First-principles data

MgLaCuZn (F-43m)
functional: PBEsol
calculated band gap: 0.00 eV

InGaNAs (Pmc21), (110) surface, 16.4 Å film
functional: HSE06
calculated band gap: 0.93 eV

(1 1 0) tetragonal IrNi4Zn5 surface (P4/mmm), 4.1 Å thick layer
functional: LDA
remark: doubtful
density of states within about 0.2 eV of the Fermi level: 0.599 states/eV per atom

Y3PtIn5 (P31m), Zn substituting for In (9-fold site), 1 in 15
functional: r2SCAN
substitution energy: 0.15 eV